Computed values

HSE06 on r²SCAN geometries gives a Ga atom (bonded to 5 O; 3.13 Å from the defect) at interstitial H (charge +1; as a hydroxyl; nearest metals In at 2.4 Å, In at 2.4 Å, In at 3.0 Å, Ga at 3.1 Å and Ga at 3.1 Å) in amorphous indium-gallium oxide (2:1 In:Ga) (remark: such values missed their lab check; a learned potential made the glass) a quadrupole coupling C_Q of ⁷¹Ga of -18.5 MHz.